Computed values

When H atoms randomly occupying interstitial sites in NiSi2 (nickel disilicide) (space group No. 225) (c = 5.8/100 per lattice site) is calculated with LDA on PBEsol geometries, the N(E_F) is 0.26 states/(eV atom).
We ran LDA on PBEsol geometries on Ni randomly substituted for Al in NiAl (nickel monoaluminide) (space group No. 221) (concentration 6% on the aluminum sublattice, 2.8 per 100 sites overall) and found that its N(E_F) is 0.45 states/(eV atom).
We ran r²SCAN on a free-standing 0.75 nm thick (110) film of CoSi2 (space group Fm-3m) (4 atomic layers, with 5 F atoms/nm² adsorbed in an ordered layer on the top face) and found that its density of states at the Fermi energy per conductor atom is 0.452 states/(eV atom).
We ran LDA on PBEsol geometries on a random distribution of iridium vacancies in IrAl (space group No. 221) (concentration 24% on the iridium sublattice, 11.8 per 100 sites overall) and found that its N(E_F) is 0.24 states/(eV atom).
We ran LDA on PBEsol geometries on O atoms randomly occupying interstitial sites in Ir (iridium) (space group No. 225) (c = 5.8/100 per lattice site) and found that its N(E_F) is 0.93 states/(eV atom).
When randomly placed Ti vacancies in TiN (space group Fm-3m) (2.9 per 100 lattice sites, or 6% of the Ti sites) is calculated with LDA on PBEsol geometries, the N(E_F) is 0.37 states/(eV atom).
When a freestanding 1.34-nm-thick (110)-oriented thin film of Mo (molybdenum) (space group No. 229) (6-atomic-layer-thick film) is calculated with RPBE on rescaled r²SCAN geometries, the N(E_F) is 0.792 states/(eV atom).
We ran r²SCAN on a freestanding 0.81-nm-diameter nanowire oriented along the [100] direction of NbAs (niobium arsenide) (space group No. 109) (10 atoms per unit cell, composition Nb5As5) and found that its N(E_F) is 0.271 states/(eV atom).